We ran TM on substitutional hafnium on the titanium site in Ti₂NbAl₉ in I4/mmm, #139 (site fraction 1/8) and found that its DOS within ~0.4 eV of E_F is 0.345 states/eV per atom.
When Mo substituting for W (site 2 of 2) in W2Ru3Co3 in P-6m2 (1 in 6) is calculated with HSE12s, the DOS within ~0.4 eV of E_F is 0.406 states/eV per atom.